Computed values

HSE06 hybrid DFT predicts that Au on Si's site next to Se on Si's site in diamond cubic Si (space group Fd-3m) (charge +2, spin 1/2, about Cs symmetry, nucleus: Si with 4 Si at 2.34 to 2.37 Å, 6.08 Å from the atom with the most spin, mean of 2 alike) (remark: the isotropic part lacks core polarization) has a principal ²⁹Si hyperfine value (smallest in size) of -8.55 MHz, a principal ²⁹Si hyperfine value (middle in size) of -9.53 MHz and a principal ²⁹Si hyperfine value (largest in size) of -23.1 MHz. HSE06 hybrid DFT predicts that Ga on Si's site next to Mg on Si's site in 4H-SiC (space group P63mc) (4H polytype, charge -1, spin 1, on the hexagonal site of Si and the quasi-cubic site of Si, about C1 symmetry, nucleus: Si with 4 C at 1.85 to 1.89 Å, 3.76 Å from the atom with the most spin) (remark: the ground state is unsure; the isotropic part lacks core polarization) has a principal ²⁹Si hyperfine value (smallest in size) of 14.3 MHz, a principal ²⁹Si hyperfine value (middle in size) of 15.0 MHz and a principal ²⁹Si hyperfine value (largest in size) of 15.6 MHz.